Calculated properties

compound  symmetry  theory  ΔE_f [eV atom⁻¹]
Cs2YScO4  Cmc21  DFT (PBE)  -2.59
CsCuF6  R-3  hybrid DFT (HSE06)  -1.35
K2LiRh  Fm-3m  DFT (r2SCAN)  0.68
LiCrMoO4  C2221  r2SCAN+U  -2.20
TaIn8S  P-3m1  r2SCAN+rVV10  -0.18
zircon-type DyCrO4  -  r2SCAN+U  -2.82
K2CdPdF6  P4/mmm  DFT (r2SCAN)  -2.40
Cs8Mn2S9  P1  DFT (r2SCAN)  -1.16
MgGaSbTe  Pmm2  r2SCAN+rVV10  -0.58
BaZrB2O6  C2  DFT (r2SCAN)  -3.10
GdBi3O6  P2/c  r2SCAN+rVV10  -1.94
AgHgSCl  Pmma  r2SCAN+rVV10  -0.47